Relaxed structures from a DFT study of these cases:
- the sublimation Al2(C9H14N2)2(Me)2(s) → Al2(C9H14N2)2(Me)2(g) (C9H14N2 has SMILES CC(C)(C)[N-]Cc1ccc[n-]1); molecular crystal
- the sublimation 1/2 Al2(C9H14N2)2(Me)2(s) → AlC10H17N2(g) (C9H14N2 has SMILES CC(C)(C)[N-]Cc1ccc[n-]1); molecular crystal
- solid Al2(C9H14N2)2(Me)2 (C9H14N2 has SMILES CC(C)(C)[N-]Cc1ccc[n-]1); molecular crystal
- gaseous Al2(C9H14N2)2(Me)2 (C9H14N2 has SMILES CC(C)(C)[N-]Cc1ccc[n-]1)
- gaseous AlC10H17N2, the monomer of Al2(C9H14N2)2(Me)2 (C9H14N2 has SMILES CC(C)(C)[N-]Cc1ccc[n-]1)

They can include metastable forms, forms that only their symmetry keeps from distorting, and reference structures, such as a clean host or a free molecule. Many lattices were held, and may come from another functional.

The crystal (AlC10H17N2), relaxed in rev-vdW-DF2 with the lattice free:
{"group": "P2_1/c", "cell": {"a": 9.156, "b": 13.899, "c": 18.012, "beta": 112.97}, "sites": [["Al", "4e", 0.011, 0.073, 0.4479], ["Al", "4e", 0.4261, 0.0112, 0.055], ["C", "4e", 0.0094, 0.5729, 0.8479], ["C", "4e", 0.0345, 0.7103, 0.076], ["C", "4e", 0.0636, 0.6102, 0.7918], ["C", "4e", 0.097, 0.1122, 0.6134], ["C", "4e", 0.0989, 0.6075, 0.4126], ["C", "4e", 0.1678, 0.5399, 0.7814], ["C", "4e", 0.1725, 0.0369, 0.3315], ["C", "4e", 0.2359, 0.6217, 0.3157], ["C", "4e", 0.2594, 0.6108, 0.4044], ["C", "4e", 0.267, 0.0694, 0.893], ["C", "4e", 0.2985, 0.1063, 0.0838], ["C", "4e", 0.3111, 0.018, 0.5903], ["C", "4e", 0.3379, 0.2074, 0.8112], ["C", "4e", 0.3394, 0.5638, 0.0403], ["C", "4e", 0.3519, 0.6991, 0.4502], ["C", "4e", 0.3671, 0.1255, 0.8591], ["C", "4e", 0.3762, 0.5148, 0.1785], ["C", "4e", 0.3976, 0.1087, 0.5806], ["C", "4e", 0.4116, 0.6559, 0.6608], ["C", "4e", 0.4796, 0.2264, 0.7985], ["H", "4e", 0.0235, 0.548, 0.378], ["H", "4e", 0.0304, 0.6788, 0.7606], ["H", "4e", 0.0329, 0.6747, 0.3893], ["H", "4e", 0.0409, 0.1757, 0.5761], ["H", "4e", 0.079, 0.2474, 0.435], ["H", "4e", 0.0933, 0.7498, 0.0425], ["H", "4e", 0.1087, 0.7184, 0.1408], ["H", "4e", 0.1156, 0.6003, 0.4765], ["H", "4e", 0.1554, 0.048, 0.8438], ["H", "4e", 0.1687, 0.6879, 0.291], ["H", "4e", 0.1706, 0.5614, 0.2776], ["H", "4e", 0.1749, 0.08, 0.0619], ["H", "4e", 0.208, 0.1392, 0.66], ["H", "4e", 0.2273, 0.2477, 0.7868], ["H", "4e", 0.2309, 0.1155, 0.9329], ["H", "4e", 0.2319, 0.5452, 0.7418], ["H", "4e", 0.2374, 0.1044, 0.341], ["H", "4e", 0.2755, 0.6297, 0.0439], ["H", "4e", 0.2898, 0.7355, 0.9192], ["H", "4e", 0.2901, 0.6456, 0.6553], ["H", "4e", 0.2933, 0.1798, 0.0602], ["H", "4e", 0.3054, 0.5441, 0.9766], ["H", "4e", 0.3177, 0.5822, 0.1839], ["H", "4e", 0.3404, 0.1117, 0.1501], ["H", "4e", 0.3519, 0.6283, 0.3109], ["H", "4e", 0.353, 0.1317, 0.5169], ["H", "4e", 0.3608, 0.0389, 0.7198], ["H", "4e", 0.3616, 0.7017, 0.513], ["H", "4e", 0.3846, 0.1689, 0.6174], ["H", "4e", 0.4667, 0.5819, 0.0653], ["H", "4e", 0.4723, 0.7016, 0.4503], ["H", "4e", 0.4746, 0.5938, 0.8994], ["H", "4e", 0.4958, 0.0292, 0.3012], ["H", "4e", 0.4987, 0.2154, 0.2629], ["N", "4e", 0.0761, 0.0167, 0.3723], ["N", "4e", 0.1333, 0.0374, 0.5614], ["N", "4e", 0.3529, 0.5192, 0.4389], ["N", "4e", 0.48, 0.5943, 0.6237]]}

A free molecule (2 Al, 20 C, 34 H and 4 N atoms), relaxed in rev-vdW-DF2:
60
pbc="F F F"
H 4.336 -3.296 -1.958
H -3.141 2.899 3.654
H 4.091 -0.693 -2.741
H -3.171 0.171 3.618
H 2.435 -3.701 -0.052
H -2.13 3.682 1.253
H 3.583 2.117 1.874
H 3.713 1.571 0.191
H 3.238 0.419 1.459
H 0.459 3.576 0.381
H 1.925 3.357 -0.616
H 2.06 3.972 1.046
H 1.168 0.789 2.809
H 1.442 2.532 2.981
H -0.091 1.952 2.301
H -3.192 -1.988 -2.855
H -3.833 -1.498 -1.282
H -2.974 -0.312 -2.302
H -0.7 -3.516 -0.451
H -2.436 -3.338 -0.058
H -1.937 -3.897 -1.67
H -0.527 -0.663 -2.904
H -0.904 -2.342 -3.318
H 0.407 -2.003 -2.17
H 1.047 0.687 -2.13
H 2.439 1.484 -1.438
H -1.998 -1.679 1.616
H -3.238 -1.132 0.483
H 0.183 -2.762 2.426
H -0.202 -1.175 3.131
H 1.492 -1.675 2.904
H -0.709 3.065 -2.215
H -0.874 1.594 -3.183
H -2.292 2.291 -2.378
C 3.61 -2.574 -1.594
C -2.815 2.256 2.841
C 3.487 -1.211 -1.999
C -2.821 0.831 2.828
C 2.647 -2.802 -0.626
C -2.314 2.674 1.619
C 2.454 -0.672 -1.254
C -2.329 0.446 1.591
N 1.932 -1.64 -0.415
N -2.015 1.572 0.846
C 3.13 1.46 1.116
C 1.516 3.264 0.402
C 0.991 1.764 2.333
C -2.989 -1.364 -1.972
C -1.682 -3.209 -0.849
C -0.591 -1.683 -2.494
C 1.744 0.648 -1.271
C -2.25 -0.88 0.899
C 1.648 1.835 0.949
C -1.63 -1.765 -1.368
C 0.487 -1.699 2.451
C -1.215 2.085 -2.258
N 0.95 0.867 0.003
N -1.245 -0.825 -0.234
Al 0.549 -0.975 0.631
Al -0.916 1.11 -0.58

A free molecule (2 Al, 20 C, 34 H and 4 N atoms), relaxed in rev-vdW-DF2:
60
pbc="F F F"
H 3.075 -2.698 -3.856
H -4.412 3.041 2.195
H 2.975 0.027 -3.782
H -3.998 0.446 2.932
H 2.239 -3.558 -1.414
H -2.606 3.574 0.23
H 3.14 0.476 2.084
H 3.233 2.138 2.708
H 3.819 1.785 1.078
H 1.784 3.979 1.619
H 0.479 3.522 0.502
H 2.184 3.476 -0.038
H 0.727 0.627 2.903
H 0.962 2.335 3.303
H -0.383 1.871 2.243
H -3.632 -1.755 -0.01
H -3.284 -0.565 -1.285
H -3.565 -2.274 -1.705
H -0.297 -3.592 -0.407
H -1.711 -3.456 0.677
H -1.913 -4.058 -0.983
H -1.276 -0.814 -2.748
H -1.471 -2.566 -2.931
H 0.065 -1.917 -2.326
H 1.831 1.794 -1.691
H 3.154 1.291 -0.634
H -0.893 -0.75 2.176
H -2.275 -1.62 1.553
H 1.101 -3.098 2.066
H 1.036 -1.667 3.102
H 2.546 -2.102 2.279
H -0.024 1.22 -3.117
H -1.724 1.637 -2.79
H -0.441 2.777 -2.367
C 2.764 -2.081 -3.017
C -3.661 2.364 1.796
C 2.701 -0.659 -2.984
C -3.451 1.005 2.176
C 2.353 -2.539 -1.776
C -2.748 2.657 0.797
C 2.261 -0.312 -1.716
C -2.417 0.532 1.387
N 2.044 -1.462 -0.971
N -1.979 1.539 0.545
C 3.035 1.537 1.808
C 1.51 3.283 0.811
C 0.661 1.649 2.497
C -3.106 -1.604 -0.963
C -1.368 -3.331 -0.362
C -1.024 -1.784 -2.297
C 2.157 0.999 -1.001
C -1.637 -0.746 1.356
C 1.609 1.833 1.305
C -1.6 -1.905 -0.881
C 1.451 -2.054 2.159
C -0.697 1.702 -2.392
N 1.219 0.881 0.183
N -0.901 -0.914 0.04
Al 1.004 -1.072 0.52
Al -0.623 0.952 -0.584

A free molecule (1 Al, 10 C, 17 H and 2 N atoms), relaxed in rev-vdW-DF2:
30
pbc="F F F"
H 2.853 -3.974 2.191
H 1.772 -3.868 -0.309
H 2.201 -1.631 3.41
H -0.571 -1.863 -1.04
H 0.923 -1.132 -1.657
H 0.707 1.579 3.618
H -0.854 2.065 2.918
H 0.645 2.785 2.313
H -0.718 1.88 -3.198
H 0.101 0.309 -3.085
H 0.795 1.729 -2.258
H -2.855 -0.056 -0.751
H -2.064 -0.749 -2.192
H -2.877 0.825 -2.306
H -0.413 2.784 -0.281
H -1.912 2.87 -1.236
H -1.924 2.046 0.34
C 2.276 -3.156 1.769
C 1.71 -3.101 0.459
C 1.957 -1.973 2.408
C 1.066 -1.884 0.35
N 1.215 -1.185 1.548
N -0.178 0.105 -0.308
Al 0.359 0.418 1.371
C 0.285 -1.22 -0.755
C 0.198 1.848 2.679
C -0.146 1.223 -2.525
C -2.266 0.187 -1.65
C -1.322 2.228 -0.566
C -0.963 0.908 -1.257
